{"compound": "Pt3Se5Te", "space_group": "R3", "method": "LDA", "remark": "doubtful: it includes the strain energy of another functional's geometry", "mixing energy relative to PtSe2 and PtTe2 in the P-3m1 structure [meV per atom]": 13.37}